Re2WMoS4Te4 in Cm | HSE12s (remark: doubtful: it includes the strain energy of another functional's geometry) | alloy formation enthalpy from the Cm parent compounds MoReS2Te2 and WReS2Te2: 0.848 meV/atom